Calculated properties

- kesterite-type Cu₂ZnSnSe₄, -3% [100] uniaxial strain, lateral dimensions fixed: DFT (PBEsol) energy relative to the unstrained cell 5.974 meV/atom, uniaxial stress, positive in tension -2.710 GPa
- monoclinic TaAs₂ (C2/m), +0.75% [010]/[001] shear strain: DFT-LDA energy relative to the unstrained cell 0.353 meV/atom, shear stress 0.860 GPa
- hexagonal Li₃N (P6/mmm), -1% (0001) biaxial strain: DFT-LDA energy relative to the unstrained cell 1.166 meV/atom, mean in-plane stress, positive in tension -1.813 GPa
- hexagonal La2O2S (P-3m1), +4.5% biaxial strain in the (0001) plane: DFT-LDA energy relative to the unstrained cell 43.20 meV/atom, mean in-plane stress, positive in tension 7.435 GPa
- TaNO (C2/m), +2.25% shear strain between [100] and [010]: DFT (PBEsol) energy relative to the unstrained cell 1.227 meV/atom, shear stress 1.299 GPa
- Ga2Te5 (Cmc21), +0.8% uniaxial strain along [100]: r²SCAN+D3(BJ) energy relative to the unstrained cell 0.379 meV/atom, uniaxial stress, positive in tension 0.472 GPa
- monoclinic Mn₂Ru₅RhGa₄ (Cm), +1% (010) biaxial strain: CHGNet 0.3.0 (machine-learned potential) (remark: not the ground state) energy relative to the unstrained cell 1.184 meV/atom, mean in-plane stress, positive in tension 1.430 GPa
- monoclinic In₂GaAlO₆ (Cm), +1% (010) biaxial strain: DFT (PBEsol) energy relative to the unstrained cell 1.850 meV/atom, mean in-plane stress, positive in tension 2.819 GPa